DFT results

Compound; Case; Functional; Remark; Total spin moment in charge state +2 [μ_B]; Shortest bond distance from the C atom, to a neighboring C, charge state +2 [Å]; Q(C) from IAO analysis, charge state +2 [e]
interstitial C near the interface of SiO2 on the polar faces of 4H-SiC; 0.7 Å into the 4H-SiC from interface 2, the C face, (000-1), of 4H-SiC against SiO2, bonded to 1 C + 3 Si at charge +2, bonded to 1 C + 1 H + 2 Si at charge -2; HSE06; one site in one model; 0.00; 1.379; -0.71